Simulation summary

Crystal; Space group; Case; Method; Remark; Result
an O vacancy near the interface of SiO2 on the polar faces of Al0.25Ga0.75N; -; 1.0 Å into the amorphous SiO2 from interface 1, the metal face, (0001), of Al0.25Ga0.75N against SiO2, at a site bonded to 1 Al + 1 Si; TASK; "one site in one model; a metastable level in HSE06; the same calculation in HSE06 missed its lab check"; E(+1/0) − EV, with EV of Al0.25Ga0.75N 1.54 eV
amorphous SiO2 with 1.4 free OH per nm²; -; reaction Si* + 2 GaCl3(g) → [2 Ga in Si's place, with 2 Cl adsorbed]* + SiCl4(g) at a top Si atom (originally bonded to 4 O), 1.45 nm² cell; HSE06-D3(BJ)//r2SCAN+rVV10; "not checked against measurements; a state may be metastable; another Si also takes a fifth neighbour, which the equation doesn't show; one patch of a glass that a learned potential made; the site is in a strained three-membered ring; the surface is metastable, as it has a lower form"; energy change of the conversion reaction -0.40 eV
polar Pca2_1 ZrO2(001) slab between two IrAl(110) electrodes held at the same potential; -; 8 cation planes thick, CsCl-type IrAl strained to fit the film, abrupt single-domain model, polarization counted from cubic fluorite; RPBE on r2SCAN+rVV10 geometries; not checked against measurements; electric field in the film perpendicular to the interfaces (positive in the polarisation direction) 2.2 MV/cm
an O dangling bond (backed by one Si) with added H near the interface of amorphous SiO2 on monolayer MoS2; -; 0.5 Å into the amorphous SiO2 from interface 1; r2SCAN+rVV10; "one site in one model; this method missed its lab check"; "oxygen-hydrogen bond length, charge state 0 0.963 angstrom; harmonic O–H stretching wavenumber in charge state 0 3767 cm-1; anharmonic ν(O-H), q = 0 3573 cm-1; harmonic O-D stretching-mode wavenumber in the 0 charge state 2743 cm-1; anharmonically corrected O-D stretch wavenumber for charge state 0 2639 cm-1"
Cu substituting for Co at the coincidence interface of Si-terminated CoSi2(111) with N-terminated wurtzite AlN(000-1); -; one solute atom per 1.10 nm², matched at 9:13 surface cells, rotated by 13.9°, AlN strained by 0.7% and 0.7%; PBEsol; "the same calculation in r2SCAN missed its lab check; an idealized interface, with no sites tried inside the AlN; the conductor would break within itself first"; solute-induced change in the work of separation per solute atom in the Rice-Wang model, solute on the CoSi2 side after fracture (negative = embrittling) -0.23 eV
YF3 bulk; Pnma; etch reaction YF3(s) + 3 HCOOH(g) → Y(HCOO)3(g) + 3 HF(g); rev-vdW-DF2//r2SCAN+rVV10; only r2SCAN+rVV10 has a lab check's verdict; overall reaction energy per removed atom 3.69 eV
perovskite BaTiO3 with 1 Ba replaced by Pb in a supercell of 8 formula units; -; stress-free, space group R3m, pseudocubic axes a ≤ b ≤ c; PBEsol on r2SCAN+rVV10 geometries; not checked against measurements; "mean Z*aa(Ba) 2.82 e; mean Ba BEC along b 2.82 e; mean Born effective charge Z*cc of Ba 2.82 e; mean Z*aa(Pb) 3.56 e; mean Pb BEC along b 3.56 e; mean Born effective charge Z*cc of Pb 3.56 e"
reaction SiF4* → SiF3* + F* on Ru/Si-terminated CsCl-type RuSi(110) precovered with 14.4 Si per nm²; -; 0.97 nm² cell; RPBE//rev-vdW-DF2; -; "activation energy from the adsorbed reactant 1.38 eV; saddle-point energy with respect to the gaseous reactant 1.46 eV; ΔETS relative to the clean surface (gas-phase reference for both) 0.06 eV"
3C-silicon carbide; -; Si-site Zn, 3C polytype, charge -1, spin 1/2, about C3v symmetry, nucleus: C with 3 Si at 1.82 to 1.84 Å and 1 Zn at 2.01 Å, 3.36 Å from the atom with the most spin, mean of 3 alike; PBEsol on HSE06 geometries; -; "carbon-13 contact hyperfine coupling 2.67 MHz; b(¹³C) (where A∥ = a + 2b) 5.04 MHz; N↑ − N↓ in the atom's Voronoi cell 0.048 electrons"
an O vacancy near the interface of amorphous La2O3 on amorphous HfO2; -; 1.2 Å into the amorphous La2O3 from interface 1, at a site bonded to 1 Hf + 3 La; TASK; "one site in one model; the same calculation in HSE06 missed its lab check"; "effective correlation energy U for defect charge q = 0 0.50 eV; effective correlation energy U for defect charge q = -1 0.28 eV"
amorphous In-Ga-Zn oxide (In:Ga:Zn = 3:1:1); -; "O atom (neighbours In at 2.04 Å (which has 6 O), In at 2.10 Å (5 O), In at 2.10 Å (6 O); 2.81 Å from the defect) at an O vacancy holding one H (charge +1; as H on metal; the missing O was bonded to 2 In, 1 Ga and 1 Zn; nearest metals Ga at 1.7 Å, In at 2.2 Å, In at 2.3 Å, Zn at 2.7 Å and Ga at 3.2 Å)"; LAK ΔSCF on r2SCAN geometries; "not checked against measurements; a learned potential made the glass; includes a lasting rearrangement of the glass; without the cell's charged background, about 0.2 eV higher per unit of positive charge"; O 1s BE shift vs. mean O BE of the defect-free film -0.67 eV
hydroxylated (-111) surface of monoclinic HfO2, bearing 2.3 terminal and 2.3 bridging OH groups per square nanometre; -; reaction O-H* + Mn(EtCp)2 → O-Mn(EtCp)* + EtCpH (first ligand exchange), 1.31 nm² cell; r2SCAN+rVV10; "this method missed its lab check on barriers; a lower path may exist; crowded by its periodic images; the gas's spin state is unsure"; TS energy vs. separated reactants -1.12 eV
alpha-aluminium oxide; -; Ta_i diffusion, path: the lowest for long-range travel along one line, charge +2; HSE06; not checked against measurements; diffusion barrier 2.84 eV
Ge-H bond cleavage of cluster GeH(SiH3)2-H (SiGe model) by OH⁻(aq) with N(CH3)4⁺(aq); -; 3 further explicit waters, etchant at 1 mol/L, its parts already together, direct path with no adduct; ωB97M-V/SMD//B3LYP-D4; "this method missed its lab check; no saddle was found, so a constrained structure stands in for it"; ΔG‡ of the first step (concerted Ge–O formation and Ge–H cleavage) measured from the separated reactants at 25 °C 124.4 kJ mol⁻¹
one W atom adsorbed on Si(111) with each topmost Si atom capped by a single F; -; -; HSE06//r2SCAN+rVV10; "the same calculation in r2SCAN+rVV10 missed its lab check on barriers; the adatom is metastable, as it's lower once it enters or rearranges the surface; it may sink or react before it hops; assumes that the spin changes freely along the path; an idealized termination"; lowest hopping diffusion barrier 1.288 eV
amorphous In-Zn mixed oxide with a molar In-to-Zn ratio of 1:2; -; "O atom (bonded to 2 In and 2 Zn; 2.46 Å from the defect) at an O vacancy (charge +2; the missing O was bonded to 2 In and 2 Zn; nearest metals Zn at 1.7 Å, In at 2.2 Å, In at 2.3 Å, Zn at 2.9 Å and Zn at 3.2 Å)"; r2SCAN; "not checked against measurements; a learned potential made the glass; without the cell's charged background, about 0.2 eV higher per unit of positive charge; with the core hole its sign may differ"; "ΔEB(O 1s, initial state) with respect to the pristine-film O average 0.36 eV; O 1s BE shift (initial state only, same atom, defective minus pristine) 0.17 eV"
amorphous AlOF; -; ligand transfer F* + SiBr4 → Br* + SiFBr3, which hands Br to a top Al atom (originally bonded to 4 F and 2 O), 1.39 nm² cell; r2SCAN+rVV10; "one site of one small amorphous model; the starting site has a lower form"; "r(Br-Al) at the TS, bond formed 2.89 angstrom; r(Si-F) at the TS, bond formed 1.81 angstrom; Si-Br separation at the saddle point (bond broken in the reaction) 2.42 angstrom; lower bound for the TS imaginary mode (magnitude) 24 cm-1"
yttrium and hydrogen co-doped monoclinic ZrO2 (P21/c) with cation-site and anion-site dopant fractions of 6.25% and 3.12% respectively; -; stress-free, one quasi-random Zr30Y2O62H2 cell; LDA; -; "mean static dielectric constant at fixed strain 18.8; minimum principal value of the static relative permittivity tensor at fixed strain 15.7; intermediate principal static dielectric constant at constant strain 19.7; highest principal static k value at fixed strain 21.1"
a single Sn adatom at an A step (with a square microfacet) of Rh(111); -; -; transition-state theory on RPBE with PBEsol's prefactor; the same calculation in r2SCAN+rVV10 missed its lab check on barriers; "hop frequency per pathway on the terrace at 25 °C 1.8e+10 s⁻¹; hop frequency per pathway on the terrace at 100 °C 4.5e+10 s⁻¹"
Ti(CH3)Cl3 on Al-terminated γ-TiAl(110) with 8.8 Cl nm⁻² preadsorbed; -; 1.37 nm² cell; rev-vdW-DF2; "the surface itself rearranges; the layer rearranges into a lower form than its reference; an adsorbed state may be short-lived; the search may have missed a lower arrangement of the layer; may include a further rebuilding of the surface; the layer is metastable"; "Ti–C bond length in the adsorbate 2.04 angstrom; C–H bond length in the adsorbate 1.10 angstrom; largest Ti-Cl bond length inside the adsorbate 2.21 angstrom"
clean Mo(110) surface; -; band of the rock of CH3 bonded to O (2 modes per cell) at the reacting site before the step OMe* + H* → MeOH (earlier: MeOH dissociates at a bond to H), 1.1 nm² cell; PBEsol; such values missed their lab check in r2SCAN+rVV10; intensity-weighted centroid of the harmonic frequencies 1114 cm-1
near-interface H interstitial at Al2O3 on Al0.25Ga0.75N(0001); -; 2.4 Å into the Al0.25Ga0.75N from interface 2, the N face, (000-1), of Al0.25Ga0.75N against Al2O3, bonded to 1 N at charge +1, bonded to 2 Al + 1 Ga at charge -1; HSE06; "one site in one model; a metastable level; this method missed its lab check"; "E(0/-1) − EV, with EV of Al0.25Ga0.75N 1.91 eV; conduction band minimum of Al0.25Ga0.75N minus the (0/-1) charge transition level 1.81 eV; Et − Ev (0/-1), a-Al2O3 2.94 eV; Ec − E(0/-1), amorphous Al2O3 2.50 eV"
individual Mg atom on a free-standing 1H-MoTe2 monolayer in which O occupies one Te site of the upper Te plane; -; where it lands from above; r2SCAN+rVV10; -; "q_Bader(Mg) 0.91 e; μ_Mg (Hirshfeld) 0.00 Bohr magnetons; total spin moment M_tot 0.0 Bohr magnetons; r_min(Mg–O) 1.97 angstrom"
amorphous InGaZnO4 of low density (5.53 g/cm³); -; O atom (neighbours Ga at 1.84 Å (which has 4 O), Zn at 1.98 Å (4 O), Zn at 1.99 Å (4 O), In at 2.28 Å (6 O)), defect-free, quenched sample 8, 1 eV broadening, energy scale calibrated to ZnO's measured peak; LAK with a full core hole on r2SCAN geometries; "not checked against measurements; a learned potential made the glass"; "O K-edge absorption cross section at the 1st of 3 peaks 1.11 Mb; σ_abs at O K-edge peak 2 of 3 1.00 Mb; O K-edge XANES intensity at the top of peak 3 of 3 (as a cross section) 0.35 Mb"